First-principles data

1. Bi2O2Se (Immm): GGA-PBEsol (remark: without LO-TO splitting) highest optical phonon frequency at Γ 328 cm^-1
2. AuLa2Ge (No. 225): AM05 volume 26 Å^3/atom
3. PtV3Hf2 (No. 166): GGA-PBEsol (remark: without LO-TO splitting) highest optical phonon frequency at Γ 334 cm^-1
4. Zr2S (P63/mmc): r²SCAN mass density 5.809 g/cc, ⟨dNN⟩ 2.653 Å, cell parameter a 3.446 Å, lattice parameter c 11.92 Å, average nearest-neighbor distance at the 3-coordinate Zr site 2.653 Å
5. Al2NiPt (No. 119): PBEsol+DMFT theoretical electronic band gap 0.0 eV
6. ordered Ga0.5Al0.5S (No. 187): r²SCAN+D3(BJ) electron effective mass 0.69 m₀
7. AlInHgTe4 (No. 82): r²SCAN volume 35 Å^3/atom
8. TiVP (Pmmn): GGA-PBEsol electronic DOS in a window of about ±0.2 eV centered on the Fermi energy 0.639 states/eV per atom, G_VRH 82.47 GPa, Young's modulus E in the Hill approximation 216.9 GPa, isotropically averaged Drude plasma energy 3.766 eV, direction-averaged ρλ 12.01 10⁻¹⁶ Ω m², isotropic Poisson ratio (VRH) 0.315
9. Sn4S6TeSe (Cm): HSE06+D3(BJ) (remark: doubtful) theoretical electronic band gap 0.2 eV
10. AlSc5N6 (No. 10): r²SCAN theoretical electronic band gap 0.5 eV
11. Ga2InAs3 (No. 44): r²SCAN (remark: without LO-TO splitting) highest optical phonon frequency at Γ 260 cm^-1
12. ZrCu4S4 (No. 121), (110) in-plane biaxial strain of +0.8%: GGA-PBEsol lowest zone-center optical phonon frequency (negative if imaginary) 63.42 cm^-1, mean high-frequency relative permittivity 9.171, long-wavelength index of refraction (isotropic average) 3.028
13. AlGaTe3 (Cc): HSE06 lowest zone-center optical phonon frequency (negative if imaginary) 37.25 cm^-1
14. In2CdSiO6 (No. 148): HSE06 theoretical electronic band gap 2.8 eV
15. LiMg (P-6m2): vdW-DF theoretical electronic band gap 0.0 eV
16. MgZrCu4 (F-43m): HSE06 incompressibility 112 GPa
17. AlMg2NaTe4 (No. 121): PET-MAD-S 1.6 (machine-learned potential) formation energy per atom -1.0 eV atom⁻¹
18. TiCaK2S4 (No. 10): GGA-PBEsol incompressibility 47 GPa
19. SrRu2O6 (P-31m), +2.25% shear strain between [1-100] and [0001]: r²SCAN lowest zone-center optical phonon frequency (negative if imaginary) 101.4 cm^-1
20. CuZnBa (No. 187): PET-OMat-S (machine-learned potential) formation energy per atom -0.1 eV atom⁻¹
21. CuSr2Ge (No. 38): rev-vdW-DF2 volume 29 Å^3/atom
22. ZnInNb4C2 (No. 187): HISS electronic DOS in a window of about ±0.2 eV centered on the Fermi energy 0.318 states/eV per atom
23. ZnO (No. 87): r²SCAN+D3(BJ) low-frequency dielectric constant 7; vs expt.: ZnO (P63mc): static permittivity 8.84 (300 K, for longitudinal acoustic mode)
24. AgPdRhTi (No. 47), at the lattice parameters of ZrRhPdAg: r²SCAN electronic DOS in a window of about ±0.2 eV centered on the Fermi energy 0.380 states/eV per atom, ⟨vF⟩ 2.780 10⁵ m/s